Computed values

* WNbSSe3 (P3m1), Ta replacing W, 1 in 4: PBE+D3(BJ) substitution energy -0.67 eV
* Na3P2NO6 (Imm2): PBEsol shear modulus (Hill average) 9.88 GPa, Young's modulus (Hill average) 25.96 GPa, highest zone-centre vibration of the computed cell 1313 cm⁻¹, energy of mixing from NaNO2 and NaPO2 in the Imm2 structure 1.486 meV/atom, Poisson's ratio (Hill average) 0.314, longitudinal speed of sound in a polycrystal 4.015 km/s
* ZrHfGe2O8 (I-4), neutral O vacancy (site 2 of 2), 24-atom cell, from the pure elements: PBEsol (remark: doubtful: it includes the strain energy of another functional's geometry) formation energy 3.88 eV
* MoIn (Pm-3m): r2SCAN density of states within about 0.4 eV of the Fermi level 1.097 states/eV per atom
* ordered Ta0.5Nb0.5N (Cmc2_1), Hf replacing Ta, 1 in 8: PBEsol substitution energy -0.26 eV
* InGaS3 (R-3): r2SCAN (remark: doubtful: it includes the strain energy of another functional's geometry) formation energy -0.70 eV/atom
* Hf5Si3 (P6_3/mcm), neutral Si vacancy, 32-atom cell, Si-rich: PET-OMat-S (machine-learned potential) formation energy 3.45 eV
* GaAlInSc2N5 (Imm2): PBEsol volume 10.6 Å³/atom
* WMn2Sn (Fm-3m), (110) surface, 8.6 Å film: PBE (remark: doubtful) surface energy 1.92 J/m2
* Hg3Li (0001) surface (P6_3/mmc), 4.7 Å film: LDA mean distance to the nearest neighbour 3.015 Å, distance between the film's outermost nuclei 2.497 Å, shortest distance between two atoms 3.015 Å
* Sb2SSeTe (P2_1/m), ultrathin sheet, 1 layer: PBEsol+D3(BJ) ionization energy 5.14 eV
* ilmenite-type zinc metagermanate, Al replacing Ge, 1 in 8: PBEsol+D3 (remark: doubtful: the run may have ended in a false, metastable or unconverged electronic or spin state) calculated widest gap near the Fermi level 2.272 eV
* MgGeP2 (magnesium germanium diphosphide) (I-42d), (110) slab, 8.2 Å film: r2SCAN ionization energy 5.59 eV
* L10 iron palladium: PBE volume 13.8 Å³/atom
* VSnS4 (P2/m), sheet, 2 layers: LDA (remark: doubtful: the cells may differ in a second way, such as a distortion that only some of them made, so their differences needn't come from the stated change) density of states within about 0.2 eV of the Fermi level 0.444 states/eV per atom, spin polarisation near the Fermi level 40.57 %
* AlAuTe2 (11-20) surface (R3m), 6.7 Å film: revPBE+D3(BJ) (remark: doubtful: it includes the strain energy of another functional's geometry) surface energy 0.39 J/m2